Calculated properties

r2SCAN on HSE06 geometries predicts that a Rh atom occupying a Si lattice site (RhSi) in 4H-silicon carbide (4H polytype, charge -2, spin 3/2, on the hexagonal site of Si, about C3v symmetry, nucleus: C with 3 Si at 1.82 Å and 1 Rh at 2.07 Å, 2.07 Å from the atom with the most spin, mean of 3 alike) has a Voronoi spin population of the atom of 0.193 electrons.

HSE06 gives a Br atom occupying an O lattice site (BrO) in monoclinic hafnium oxide (charge 0, spin 1/2, on the O site with 3 Hf at a mean 2.08 Å, about C1 symmetry, nucleus: Hf with 7 O at 2.04 to 2.28 Å, 3.05 Å from the atom with the most spin) a Voronoi spin population of the atom of 0.175 electrons, an integrated s spin density inside the atomic PAW sphere of 0.001 electrons, a net p-electron spin within the atom's projector augmented-wave sphere of 0.003 electrons and a N$_{d}$↑ − N$_{d}$↓ in the atom's PAW sphere of 0.148 electrons.

r2SCAN on HSE06 geometries gives a defect pair of a substitutional Se impurity and a substitutional Zn impurity (SeSi–ZnSi) in diamond cubic silicon (charge +1, spin 1/2, about Cs symmetry, nucleus: Se with 3 Si at 2.44 to 2.45 Å and 1 Zn at 2.62 Å, part of the defect, 3.99 Å from the atom with the most spin) (remark: probably depends on the cell's size) a Voronoi spin population of the atom of 0.005 electrons.